Computed values

When interstitial C at the Σ11 (113)[1-10] symmetric tilt grain boundary in L12 Al3Sc (0.9 solute atoms per nm²) is calculated with DFT (r2SCAN) (remark: not checked against measurements), the segregation energy relative to the equivalent site in bulk Al3Sc (negative if bound), most stable site is -0.43 eV.